We ran rev-vdW-DF2 on the dissociation of adsorbed SiH4 into adsorbed SiH3 and H on Br-precovered Mo(110) (6.2 Br atoms per nm²) (1.12 nm² cell) (remark: this method missed its lab check on clean surfaces' barriers; an adsorbed state may be short-lived; it may split as it lands) and found that its forward activation barrier from the adsorbed reactant is 0.07 eV.
When the reaction Ru(C6H6)(chd)* → Ru(chd)* + C6H6* on Ru(0001) (chd: 1,3-cyclohexadiene) is calculated with RPBE//rev-vdW-DF2 (remark: the path may rise further; only an estimate, as no saddle converged; the reactant is unbound in this method, so this means little), the forward activation barrier from the adsorbed reactant is 1.27 eV.
When the elementary step Ir(CO)3* + * → Ir(CO)2* + CO* on Ir(211) is calculated with optB88-vdW//rev-vdW-DF2 (remark: the same calculation in rev-vdW-DF2 missed its lab check), the forward activation barrier from the adsorbed reactant is 0.07 eV.
When the elementary step HCOOH* → HCOO* + H* on CO-covered Rh(111) with 9.9 preadsorbed CO per nm² (1.01 nm² cell) is calculated with r²SCAN+rVV10//rev-vdW-DF2 (remark: the same calculation in rev-vdW-DF2 missed its lab check on clean surfaces' barriers; the barrier may be too high, as the path starts above the reactants' lowest state; the slab's lower magnetic state isn't used), the forward activation barrier from the adsorbed reactant is 1.01 eV and the ETS − E(separately adsorbed products) is 0.87 eV.